Computed values

According to PBEsol+DMFT at 600 K with a fixed double counting, paramagnetic, η-Mn3N2 has a DMFT gap in the paramagnetic phase of 0.0 eV, a largest DMFT instantaneous on-site magnetic moment (z component) of 3.82 Bohr magnetons and a DMFT long-time local moment along one axis in the paramagnetic state, maximum over sites of 3.62 Bohr magnetons.
At the AFQMC on cohesion (with the RPA's size correction) level, Li2SnN2 (space group P-3m1, trigonal) shows an AFQMC cohesive energy of 3.66 eV/atom and a relative correlation contribution to the cohesive energy of 54 %.
At the r2SCAN level, ordered Hf0.8Ti0.2C (space group R-3m, rhombohedral) shows a calculated density of 11.34 g/cm3, a formation energy with respect to competing phases of 29 meV atom⁻¹, a cohesive energy (E_coh) of 7.86 eV/atom and a total DOS at the Fermi energy of 0.12 per eV per atom.
At the r2SCAN level, calcite-type FeBO3 (space group R-3c) shows a calculated density of 4.26 g/cm3, a formation energy with respect to competing phases of 1 meV atom⁻¹ and a cohesive energy (E_coh) of 5.99 eV/atom. Experiment gives FeBO3 (R-3c) a density of 4.28 g/cm³ (trigonal, 298 K, X-ray density).
At the RPBE level, spinel Sn3N4 (space group Fd-3m, cubic) (compare: elements) shows a V0 (RPBE) of 13.91 A^3/atom and a RPBE formation energy of 0.419 eV/atom.
According to r2SCAN, TlSmS2 (space group R-3m) has a r2SCAN high-frequency relative permittivity of 6.69.
At the r2SCAN level, K2Mn3O7 (space group P-1) shows a volume of 12.9 A^3/atom.
At the r²SCAN+U level, VO (space group Pmmn, orthorhombic) shows a formation energy per atom of -2.12 eV/atom. Experimentally, VO (face-centred cubic, Fm-3m) has a formation enthalpy of -431.8 kJ/mol (298 K).